| formula | symmetry | system | method | remark | relaxation volume (charge -1, Fermi level at the valence band top) [Å³] | relaxation volume (charge -1, Fermi level at the conduction band bottom) [Å³] | slope of the formation energy with tensile biaxial strain in the (001) plane (charge -1, Fermi level at the valence band top) [meV/%] | slope of the formation energy with tensile strain under uniaxial stress along [100] (charge -1, Fermi level at the valence band top, minimum over orientations) [meV/%] | slope of the formation energy with tensile strain under uniaxial stress along [100] (charge -1, Fermi level at the valence band top, maximum over orientations) [meV/%] |
|---|---|---|---|---|---|---|---|---|---|
| 4H-CSi | P6₃mc | complex of beryllium incorporated on the silicon sublattice and oxygen in an interstitial position, most stable configuration of each charge state | r²SCAN | not checked against measurements | 8.4 | 8.0 | -176 | -106 | 1 |